## orthorhombic Mo2C(010) contact on rhombohedral Ga2O3(10-11)
r2SCAN+rVV10 with HSE06 band edges results
remark: this method failed a lab check: a barrier's change between two metals on one substrate
n-type Schottky barrier height: 0.89 eV
p-type Schottky barrier height: 3.74 eV